{"formula": "Pb3Sn2CdTe6", "sg": "C2/m", "xc": "MACE-MPA-0 (machine-learned potential)", "lowest zone-centre optic mode frequency (negative when imaginary) [cm^-1]": 21.91}